First-principles data

According to LDA, Bi incorporated on the W sublattice (Bi_{W}) in 2H-WSe2 (substituted fraction x = 1/8) (remark: doubtful) has a M_tot per cell of 0.001 μB and a largest local spin magnetic moment μ_spin of 0.000 μB.
According to PBE, Si substituting for N in wurtzite GaN (P63mc) (1 in 18) (remark: doubtful: the moment doesn't fit the electron count, so bands are partly filled on this k-mesh) has a M_tot per cell of 0.778 μB and a largest local spin magnetic moment μ_spin of 0.122 μB.
At the HSE06 level, a neutral As vacancy defect (Vac_{As}) in Al2AsSb (P3m1) (36 atoms/cell) shows a M_tot per cell of 1 μB and a largest local spin magnetic moment μ_spin of 0.049 μB.
At the revTPSS level, Ga incorporated on the Sn sublattice (Ga_{Sn}) in SnO2 (P3121) (with 16.7% gallium) shows a M_tot per cell of 1 μB and a largest local spin magnetic moment μ_spin of 0.406 μB.